formula; symmetry; method; result
Ta₃SBr₄Cl₃; P3m1; r2SCAN+rVV10; "electron DOS effective mass 5.4 m_0; CB effective density of states at 300 K 3.2e+20 cm^-3; energy separation between the two lowest conduction bands 0.96 eV; hole effective mass m_h* 8.0 m_0; density of states effective mass of holes 11 m_0; effective DOS N_v (T = 300 K) 9.6e+20 cm^-3"
Sr3CrTa2O9; P-3m1; DFT-HSE06; computed band gap 0.00 eV
Zr2InAl2; P4/mbm; DFT-r2SCAN; "electric field gradient V_zz at Zr -7.02 ×10²¹ V/m²; η_Q(Zr) 0.95; magnitude of e²qQ/h at the Zr site 29.9 MHz; frequency of the uppermost Zr NQR line 7.96 MHz; electric field gradient V_zz at In 0.27 ×10²¹ V/m²; η_Q(In) 0.00"
scandium monoselenide (ScSe); P6₃/mmc; DFT-HSE06; highest Sc on-site moment magnitude within atom-centered spheres 0.35 μB
Mn₂O₃F; Cmcm; r2SCAN+U; ΔE_f -2.07 eV atom⁻¹
Ba-Sr-Al-Sn compound Ba₄SrAl₅Sn; P-6m2; DFT-r2SCAN; ΔE_f -0.45 eV atom⁻¹
HfRh8; I4/mmm; DFT-r2SCAN; "real dielectric function ε_1(633 nm) -22; imaginary relative permittivity (2nk) at 633 nm 26"
Pt5Ge; C2/m; DFT-r2SCAN; "nearest-neighbour Pt–Ge distance 2.57 Å; minimum Pt–Pt interatomic distance 2.71 Å"